Computed values

crystal	space group	theory	result
HfTiAg	P4/nmm	MACE-MPA-0 (machine-learned potential)	min. optical phonon freq. at Γ (imag. as negative) 62.60 cm^-1
K<sub>2</sub>Mg<sub>2</sub>PSb	P4mm, tetragonal	DFT-PBEsol	min. optical phonon freq. at Γ (imag. as negative) 86.17 cm^-1
CsPN<sub>2</sub>	Fd-3m, cubic	DFT (r2SCAN)	min. optical phonon freq. at Γ (imag. as negative) 150.5 cm^-1
In<sub>3</sub>PO<sub>7</sub>	R3m, rhombohedral	DFT-PBEsol	min. optical phonon freq. at Γ (imag. as negative) 15.50 cm^-1; average high-frequency dielectric constant 3.699; long-wavelength refractive index n<sub>∞</sub> averaged over polarisation directions 1.923; birefringence Δn (n<sub>e</sub> − n<sub>o</sub>) 0.038